DFT results

formula & case & theory & remark & out-of-plane IR intensity per cell [km/mol] \\
\hline
amorphous SiO$_{2}$ with a surface OH density of 4.1 nm⁻² & band of the O-H stretch of hydrogen-bonded OH bonded to Si (the higher in wavenumber of 2 such; one mode per cell) at the reacting site before the step O-H* + SiMe3(OMe) → O-SiMe2(OMe)* + CH4, 1.5 nm² cell & r2SCAN+rVV10 & not checked against measurements; one small patch, and a learned potential made the glass & 0.3 \\